PBEsol gives diffusion of the Si self-interstitial along the Σ3 (111)[1-10] symmetric tilt grain boundary in fluorite NiSi2 (remark: not checked against measurements; the defect's lowest form includes an antisite, and might come apart) a segregation energy from the same defect in bulk NiSi2 (negative if bound) of -3.66 eV.
PBEsol predicts that diffusion of the Ni self-interstitial along the metastable form of the coincidence interface of Si-terminated NiSi2(111) with N-terminated TiN(111) (coincidence-site match of 7:12 surface cells, θ = 10.9°, TiN strain -2.8%, -2.8%) (remark: the same calculation in r2SCAN missed its lab check; an idealized interface; the defect's lowest form includes an antisite, and might come apart; the clean interface may be only metastable) has a segregation energy from the same defect in bulk NiSi2 (negative if bound) of -2.23 eV.
r2SCAN predicts that diffusion of the Si self-interstitial along the coincidence interface of Si-terminated NiSi2(111) with Si-terminated 3C-SiC(111) (coincidence-site match of 9:13 surface cells, θ = 13.9°, SiC strain 2.9%, 2.9%) (remark: this method missed its lab check; an idealized interface; the defect's lowest form includes an antisite, and might come apart) has a segregation energy from the same defect in bulk NiSi2 (negative if bound) of -2.71 eV.